Within r²SCAN, ordered Ba₂Sb₀.₂₅As₀.₇₅ (Amm2, #38) is found to have a calculated density of 5.051 g cm⁻³, a mean nearest-neighbour distance of 3.396 Å, a cell length a of 7.223 Å, a b-axis length of 7.217 Å, a unit cell dimension c of 18.23 Å and a mean As–neighbor distance (9 nearest neighbors) of 3.578 Å. MgHgS2 (P3m1) was studied in HSE, where its calculated density equals 4.932 g cm⁻³, its mean nearest-neighbour distance equals 2.491 Å, its cell length a equals 4.112 Å, its unit cell dimension c equals 19.93 Å and its mean bond length between the Mg site and its 4 nearest neighbours equals 2.473 Å. Within HSE, ZnHgSnGeP₄ (I-4, #82) is found to have a calculated density of 5.350 g cm⁻³, a mean nearest-neighbour distance of 2.393 Å, a cell length a of 5.695 Å, a unit cell dimension c of 11.13 Å, a mean Hg–neighbor distance (4 nearest neighbors) of 2.552 Å and a mean Zn–neighbor distance (4 nearest neighbors) of 2.396 Å. Within r²SCAN, Co₂Ni₄In₂BC (I4/mmm, #139) is found to have a calculated density of 8.764 g cm⁻³, a mean nearest-neighbour distance of 2.066 Å, a cell length a of 5.470 Å, a unit cell dimension c of 7.665 Å and a mean bond length between the Co site and its 2 nearest neighbours of 1.916 Å.